compound & symmetry & functional & self-consistent magnetic hardness factor κ at the r2SCAN level & self-consistent r2SCAN energy-product limit [kJ/m³] & μ_0M (r2SCAN) [T] \\
\hline
HfMnP & Pnma, No. 62 & r2SCAN meta-GGA & 1.30 & 63 & 0.56 \\